First-principles data

[r²SCAN] the 180° domain wall on (11-20) in wurtzite AgI, the armchair inversion boundary, at +3% biaxial strain across the polar axis (remark: not checked against measurements; the functionals may have ended in unlike forms of the wall): domain wall formation energy (DWE) = 29.8 mJ/m²